DFT results

MgBeZn4S6 [Cm] (+1% uniaxial strain along [100]) was studied in DFT-r2SCAN, where its volume equals 19.2 A^3/atom.

Rb<sub>2</sub>TeBr<sub>2</sub>Cl<sub>2</sub>I<sub>2</sub> [C2/m, no. 12] (-3% axial strain in the [010] direction) was studied in DFT-HSE06, where its volume equals 39.1 A^3/atom.

the Sc-Pt-Ga compound Sc<sub>3</sub>Pt<sub>2</sub>Ga [Immm, no. 71] was studied in DFT-PBEsol, where its mean density of states in a window of roughly ±0.2 eV centred on E<sub>F</sub> equals 0.545 states/eV per atom.

Within SevenNet-0 (machine-learned potential), the Fe-Ni compound Fe<sub>7</sub>Ni [I4/mmm, no. 139] (remark: without LO-TO splitting) is found to have a highest-frequency Γ mode without LO–TO splitting of 260 1/cm.

Within PET-OMat-S (machine-learned potential), the Zr-In-Ga-Sn compound Zr<sub>8</sub>In<sub>4</sub>GaSn<sub>3</sub> [I4/mmm, no. 139] is found to have a volume of 21.9 A^3/atom.

barium molybdenum sulfide (BaMoS<sub>3</sub>) [Pm-3m, no. 221] was studied in DFT-HSE06, where its incompressibility equals 97 GPa.

Within MACE-MPA-0 (machine-learned potential), barium copper phosphide (BaCu<sub>2</sub>P<sub>2</sub>) [P4/nmm, no. 129] (biaxially strained by +3% in the (001) plane, cell otherwise fixed) is found to have a ΔE vs. the undeformed cell of 16.14 meV atom⁻¹ and a mean biaxial stress (tension positive) of 4.329 GPa.

Within EAM (force field), the Ni-Pt-Ag-Cu compound NiPtAg<sub>4</sub>Cu<sub>10</sub> [Pm, no. 6] is found to have a volume of 13.5 A^3/atom.

Within DFT-PBEsol, samarium gold germanide (SmAuGe) [Cmc2<sub>1</sub>, no. 36] (biaxially strained by -3% in the (0001) plane, cell otherwise fixed) is found to have a mean density of states in a window of roughly ±0.4 eV centred on E<sub>F</sub> of 2.499 states/eV per atom, a maximum local spin moment of 5.491 μ_B, a ΔE vs. the undeformed cell of 31.86 meV atom⁻¹ and a mean biaxial stress (tension positive) of -8.467 GPa.

CsRb2RhO4 [I-4m2] was studied in DFT-HSE06, where its total magnetic moment per atom equals 0.25 μ_B/atom.

Within PET-OMAD-S (machine-learned potential), LaMg5 [F-43m] is found to have a volume of 25.6 A^3/atom.

cobalt tin antimonide (Co<sub>3</sub>Sn<sub>2</sub>Sb) [P4/mmm, no. 123] was studied in DFT-PBEsol, where its volume equals 15.1 A^3/atom.

HgZnSSe [R3m, no. 160] (ε<sub>biax</sub> = -3% in the (0001) plane) was studied in DFT-PBEsol (remark: without LO-TO splitting), where its highest-frequency Γ mode without LO–TO splitting equals 281 1/cm.

Sc<sub>6</sub>Co<sub>3</sub>AsP<sub>2</sub> [C2, no. 5] (under 2.5 GPa) was studied in BEEF-vdW, where its mean density of states in a window of roughly ±0.4 eV centred on E<sub>F</sub> equals 0.716 states/eV per atom.

the Co-Au-Sn compound Co<sub>3</sub>AuSn<sub>6</sub> [R-3m, no. 166] was studied in PET-OMat-S (machine-learned potential) (remark: without LO-TO splitting), where its highest-frequency Γ mode without LO–TO splitting equals 198 1/cm.

the Sr-Ag-Sn compound Sr<sub>4</sub>Ag<sub>3</sub>Sn [Pmm2, no. 25] (ε<sub>biax</sub> = +3% in the (001) plane) was studied in DFT-r2SCAN (remark: doubtful), where its ΔE vs. the undeformed cell equals 8.803 meV atom⁻¹.

the Fe-Pt-Pd-Ni compound Fe<sub>3</sub>Pt<sub>2</sub>PdNi<sub>6</sub> [Pmm2, no. 25] (under 10 GPa) was studied in DFT-PBEsol, where its cell length a equals 3.566 angstrom, its b-axis lattice constant equals 3.600 angstrom, its c-axis length equals 10.68 angstrom, its mass density equals 12.31 g/cm3, its mean nearest-neighbor separation equals 2.482 angstrom and its shortest center-to-vertex distance in the Pt coordination polyhedron equals 2.520 angstrom.

the Sc-Co-Ga compound ScCo<sub>2</sub>Ga<sub>4</sub> [R-3m, no. 166] (in the unit cell of ScIr<sub>2</sub>Ga<sub>4</sub>) was studied in HSE12s, where its calculated E<sub>g</sub> equals 0.00 eV.

titanium vanadium platinum sulfide (TiVPtS<sub>6</sub>) [Cm, no. 8] (biaxially strained by -3% in the (010) plane, cell otherwise fixed) was studied in BEEF-vdW, where its total magnetic moment per atom equals 0.11 μ_B/atom.

aluminum bismuth oxide (AlBiO<sub>3</sub>) [C2/m, no. 12] was studied in N12, where its E<sub>form</sub> equals -2.07 eV/atom.

rubidium sodium iron bromide (Rb<sub>2</sub>NaFeBr<sub>6</sub>) [Immm, no. 71] (moments aligned in the same direction) was studied in DFT-r2SCAN, where its total magnetic moment per atom equals 0.50 μ_B/atom.

Within PET-OMat-S (machine-learned potential), Mn2AgAl3 [P4/mmm] (-1.5% uniaxial strain along [001]) is found to have a ΔE vs. the undeformed cell of 1.003 meV atom⁻¹ and a longitudinal stress in uniaxial tension (+) or compression (−) of -1.413 GPa.

Within PET-OMat-S (machine-learned potential), Fe5PtZnNi3 [P4mm] is found to have a lowest ω<sub>opt</sub>(Γ) (< 0 if imaginary) of 55.11 1/cm.

Within DFT-PBEsol, Ba<sub>2</sub>CdSeO<sub>6</sub> [Fm-3m, no. 225] is found to have an E<sub>form</sub> of -1.78 eV/atom.

Within MS2, AuAlSe2 [R-3m] (remark: doubtful: it includes the strain energy of another functional's geometry) is found to have an E<sub>form</sub> of -0.54 eV/atom.

Within DFT-HSE06, In<sub>3</sub>AlNP<sub>3</sub> [P3m1, no. 156] is found to have an E<sub>form</sub> of -0.20 eV/atom.

zirconium platinum sulfide (ZrPtS<sub>4</sub>) [P2/m, no. 10] (+1% axial strain in the [001] direction) was studied in rVV10, where its volume equals 21.2 A^3/atom.

Within DFT-PBEsol, zirconium boride (Zr<sub>3</sub>B<sub>2</sub>) [P4/mbm, no. 127] (remark: without LO-TO splitting) is found to have a highest-frequency Γ mode without LO–TO splitting of 691 1/cm.

Within DFT-r2SCAN, Al<sub>7</sub>P<sub>4</sub>Sb<sub>3</sub> [R3m, no. 160] (in the unit cell of Ga<sub>7</sub>P<sub>4</sub>Sb<sub>3</sub>) is found to have a mean nearest-neighbor separation of 2.433 angstrom and a mean bond length between the Al site and its 4 nearest neighbours of 2.495 angstrom.

Ti2MoGe6 [C222] (+1% biaxial strain in the (001) plane) was studied in DFT-r2SCAN, where its volume equals 15.7 A^3/atom.

scandium aluminate (ScAlO<sub>3</sub>) [P2<sub>1</sub>/m, no. 11] was studied in r2SCAN+D3(BJ), where its E<sub>form</sub> equals -3.59 eV/atom.

SnGeSi<sub>4</sub>C<sub>4</sub> [Cm, no. 8] was studied in PET-OMAD-S (machine-learned potential), where its volume equals 13.0 A^3/atom.